* monoclinic hafnium zirconate (Pc, no. 7), oxygen–hafnium divacancy (v_O–v_Hf), ordered phase of the alloy, minimum-energy defect configuration at each q: HSE06 (remark: the supercell may bias an open shell's anisotropy; a doubtful electronic state; not checked against measurements) transition level above the valence band top at a hydrostatic volume change of -1.5% (-2/-3) 5.028 eV, transition level above the valence band top at a hydrostatic volume change of +1.5% (-2/-3) 4.986 eV, transition level above the valence band top at -2% biaxial strain in the (001) plane (-2/-3) 5.113 eV, transition level above the valence band top at +2% biaxial strain in the (001) plane (-2/-3) 4.915 eV, transition level above the valence band top at -1% strain under uniaxial stress along [100] (-2/-3) 4.989 eV, transition level above the valence band top at +1% strain under uniaxial stress along [100] (-2/-3) 5.026 eV